Simulation summary

monoclinic hafnium(IV) oxide, substitutional In on the Hf site adjacent to the O vacancy, charge -3, on the O site with 3 Hf at 2.04 to 2.14 Å by r2SCAN (remark: the vacancy's electrons may be shared out unevenly) -> Bader atomic charge at a single Hf site (distance to defect centre: 4.3 Å) 2.65 e
ordered Hf₀.₅Zr₀.₅O₂ in Pc, #7, substitutional F on the O site adjacent to substitutional Sc on the Hf site, polar orthorhombic phase, Hf and Zr in alternate (001) planes, charge -2, on the O site with 2 Zr at 2.04 to 2.16 Å and 1 Hf at 2.13 Å by r2SCAN -> Bader atomic charge at a single Hf site (distance to defect centre: 5.3 Å) 2.62 e, Bader atomic charge at a single O site (distance to defect centre: 5.8 Å) -1.35 e, Bader atomic charge at a single Hf site (distance to defect centre: 6.1 Å) 2.40 e
bare (11-20) face of 4H-SiC, Hf atom (bonded to 4 Cl, and to C of the surface) of intact adsorbed HfCl4, coverage 0.93 per nm² by r2SCAN on r2SCAN+rVV10 geometries (remark: less sure, as electrons probably drifted into a level that the hole pulls down) -> net Bader charge of the core-ionized hafnium atom, core-hole charge included 2.22 e, number of electrons gained by the adsorbate on core-hole formation from Bader analysis, which overestimates the charge transfer 0.55